At the ωB97M-V//r2SCAN+rVV10 level, the reaction O-[C2H6ClSi]* + HfCl4 → O-HfCl3* + [C2H6ClSi]Cl at a full inhibitor layer of dichlorodimethylsilane (bound by SiMe2Cl2 + H* → SiC2H6Cl* + HCl; 3.3 per nm²), less one molecule per cell, on amorphous HfO2 with 6.7×10¹⁴ OH/cm² (1.19 nm² cell) (remark: not checked against measurements; one patch of a glass that a learned potential made; other bonds change too) shows a reaction energy from the separated reactants to the adsorbed products of -0.26 eV and a ΔE_rxn (separated reactants → separated products) of -0.40 eV.